First-principles data

| formula | case | functional | remark | leading-edge position of the O K-edge XAS at σ_abs = 0.25 Mb [eV] | center of gravity of the O K-edge absorption from 528 to 548 eV [eV] | O K-edge XAS peak position (1st of 3 peaks) [eV] | absorption peak position E_peak at the O K edge (peak 2 of 3) [eV] | O K-edge absorption peak energy (3rd of 3 peaks) [eV] |
|---|---|---|---|---|---|---|---|---|
| a-InGaZnO4 model prepared by cooling at 3 K/ps | O atom (neighbours Zn at 1.91 Å (which has 4 O), Ga at 1.92 Å (5 O), In at 2.13 Å (6 O)), non-defective cell, melt-quench realization 2, spectrum broadened by 1 eV, photon energies calibrated using the experimental ZnO peak | LAK with a full core hole on r2SCAN geometries | such values missed their lab check; a learned potential made the glass | 531.98 | 538.38 | 534.1 | 536.3 | 540.7 |